At the r2SCAN meta-GGA level, hexagonal Al$_3$PtTi$_2$ (10$\bar{1}$0) (P6$_3$/mmc) (8.9 Å thick film) shows a net moment of 0.35 μB per atom.
At the mTASK level, orthorhombic O$_4$SeTe (Pmc2$_1$) (remark: doubtful) shows a hole mass (harmonic mean over directions) of 2.548 m_e.
At the HSE06 hybrid DFT level, zirconium-site tantalum (Ta$_{Zr}$) (next to 8 In and 4 Zr) in tetragonal AuIn$_3$Zr$_4$ (P4/mmm) (1 in every 16 substituted) shows a density of states within about 0.4 eV of the Fermi level of 0.512 states/eV per atom.
At the PET-OMat-S (machine-learned potential) level, tetragonal Au$_4$Ti (101) (I4/m) (13.5 Å thick film) shows a surface energy of 1.35 J/m².
According to MACE-MPA-0 (machine-learned potential), a neutral W vacancy (site 3 of 3) in NbW3S6Se2 (P3m1) (48-atom cell, from the pure elements) (remark: doubtful: it includes the strain energy of another functional's geometry) has a defect formation energy of 3.50 eV.
At the DFT (PBEsol) level, a thin (010)-oriented layer of GeMoPt$_2$Si$_2$ (thickness: approx. 9 Å, indexing: ordered cell, substitution: Ni for outermost Si) shows a work function of 4.74 eV.
At the r2SCAN meta-GGA level, the (11-20) surface of FeCoNi3 (R3m) (4.9 Å film) shows a surface energy of 2.46 J/m².
At the DFT (PBEsol) level, a neutral vacancy on the arsenic sublattice (V$_{As}$) (site 4 of 6) in rhombohedral Al$_7$As$_6$P (R3m) (42-atom supercell, referenced to the pure elements) shows a defect formation energy of 3.87 eV.
At the DFT (PBEsol) level, FeGe2 (I4/mcm) shows a density of states within about 0.4 eV of the Fermi level of 0.561 states/eV per atom, a spin polarisation near the Fermi level of -31.56 % and a largest spin moment on one atom of 1.162 μB. When it is measured, the ordered moment is 1 μB (for Fe, 4.2 K, approximate).
According to DFT (PBEsol), the (100) surface of Hg2Zn3S5 (Imm2) (5.9 Å film) has an ionization potential of 5.87 eV.
At the TM level, a neutral niobium-on-titanium antisite (Nb$_{Ti}$) (site 1 of 4) in tetragonal HfN$_6$NbTi$_4$ (P4mm) (48-atom supercell, referenced to the pure elements) (remark: doubtful: it includes the strain energy of another functional's geometry) shows a defect formation energy of 1.25 eV.
According to HSE06 hybrid DFT, hexagonal PRbZn (11$\bar{2}$0) (P$\bar{6}$m2) (10.1 Å thick film) has an electron affinity of 1.94 eV.
At the DFT (PBEsol) level, tetragonal Br$_2$HK (I4/mcm) shows a volume of 27.1 Å³ per atom.
At the r2SCAN meta-GGA level, rhombohedral Ge$_6$Se$_8$Sn (R$\bar{3}$) shows a calculated band gap of 0.59 eV.
According to B3PW91, monoclinic Ga$_2$S$_3$ (Cc) has a calculated widest gap near the Fermi level of 3.220 eV and a calculated gap between filled and empty levels of 3.220 eV. Experiment gives it a band gap of 2.8 eV.
At the DFT (PBEsol) level, a thin (010)-oriented layer of Ga$_2$HgSe$_2$ (~9 Å slab cut parallel to {11-20} of the hexagonal parent structure, with S occupying the outermost Se sites) shows an electron affinity of 4.19 eV.